Calculated properties

Cl in an interstitial position (Cl_i) in amorphous Si–N–O (36.4 at.% Si, 18.2 at.% N and 45.5 at.% O) (mean over sites, Fermi level at the valence band's top, against Cl2 molecules) was studied in r2SCAN (remark: the same calculation in HSE06 failed its lab check in oxides; a learned potential made the glass), where its formation energy (charge +1) equals 0.65 eV, its formation energy (charge 0) equals 0.79 eV and its formation energy (charge -1) equals 1.68 eV.
amorphous In0.39Sn0.35Ga0.26Ox was studied in r²SCAN with HSE06's shift (remark: a learned potential made the glass), where its refractive index at 633 nm equals 2.063.
Within r²SCAN+rVV10, amorphous Ge0.39Te0.21Se0.4 (remark: a learned potential made the glass) is found to have a density of 4.763 g/cm³, a Young's modulus of 20.743 GPa, a mean coordination of 2.767, a mean bond length of 2.483 Å and a formation energy of -0.100 eV/atom.
Within r²SCAN+rVV10, amorphous Ge0.5Te0.17Se0.24S0.09 (remark: a learned potential made the glass; its conductivities tend to be high) is found to have a Cahill-Pohl minimum thermal conductivity at 300 K of 0.37 W/(m K), a Cahill-Pohl minimum thermal conductivity at high temperature of 0.37 W/(m K), a longitudinal speed of sound of 2.88 km/s and a transverse speed of sound of 1.60 km/s.
amorphous Zr34La31Mg24Hf11 oxynitride with 12% N was studied in r²SCAN+rVV10 (remark: a learned potential made the glass), where its harmonic heat capacity (100 K) equals 0.169 J/(g K), its harmonic heat capacity (150 K) equals 0.255 J/(g K), its harmonic heat capacity (200 K) equals 0.321 J/(g K), its harmonic heat capacity (250 K) equals 0.367 J/(g K), its harmonic heat capacity (300 K) equals 0.400 J/(g K) and its harmonic heat capacity (400 K) equals 0.440 J/(g K).
Within r²SCAN+rVV10, amorphous As20Sb11Te69 (remark: a learned potential made the glass; its conductivities tend to be high) is found to have a Cahill-Pohl minimum thermal conductivity at 300 K of 0.24 W/(m K), a Cahill-Pohl minimum thermal conductivity at high temperature of 0.24 W/(m K), a longitudinal speed of sound of 2.20 km/s and a transverse speed of sound of 1.17 km/s.
Within r²SCAN+rVV10, amorphous Ge0.39Sb0.12Se0.27S0.22 (remark: a learned potential made the glass; this method failed its lab check; its conductivities tend to be low) is found to have a Allen-Feldman thermal conductivity at 300 K of 0.195 W/(m K) and a thermal diffusivity at 300 K of 0.132 mm²/s.
A Te-for-Al substitution (Te_Al) in amorphous Al–Mg–O (28.6 at.% Al, 14.3 at.% Mg and 57.1 at.% O) (mean over sites) was studied in HSE06 (remark: this method missed its lab check; a learned potential made the glass), where its vertical level above valence band (charge +3 to +2) equals 3.61 eV, its vertical level below conduction band (charge +3 to +2) equals 1.57 eV, its vertical level above valence band (charge +2 to +1) equals 2.70 eV, its vertical level below conduction band (charge +2 to +1) equals 2.48 eV, its vertical level above valence band (charge 0 to +1) equals 1.56 eV and its vertical level below conduction band (charge 0 to +1) equals 3.61 eV.
amorphous Zr0.55Ta0.25Si0.2 was studied in r2SCAN (remark: a learned potential made the glass), where its Kubo-Greenwood resistivity at 300 K equals 182 μΩ cm.
Within HSE06, a Pb-for-Al substitution (Pb_Al) in amorphous La–Al–O (20 at.% La, 20 at.% Al and 60 at.% O) (mean over sites) (remark: this method failed its lab check; a learned potential made the glass) is found to have an effective correlation energy U (charge 0) of -0.38 eV.
amorphous Si0.77Sr0.23O1.77 was studied in r²SCAN+rVV10 (remark: a learned potential made the glass; the cells have voids), where its Cahill-Pohl minimum thermal conductivity at 300 K equals 0.91 W/(m K), its Cahill-Pohl minimum thermal conductivity at high temperature equals 1.0 W/(m K), its longitudinal speed of sound equals 5.06 km/s and its transverse speed of sound equals 2.95 km/s.
amorphous As31Sb31Se38 was studied in r2SCAN (remark: a learned potential made the glass), where its static dielectric constant equals 23.760.